{"formula": "LiZn(CO3)(OH)", "sg": "Pmn21", "xc": "r2SCAN", "remark": "signs depend on the cell's orientation", "electro-optic tensor element r33 [pm/V]": -3.33, "electro-optic tensor element r51 [pm/V]": -1.98, "electro-optic tensor element r42 [pm/V]": 1.39, "electro-optic tensor element r13 [pm/V]": -0.28, "electro-optic tensor element r23 [pm/V]": -0.09}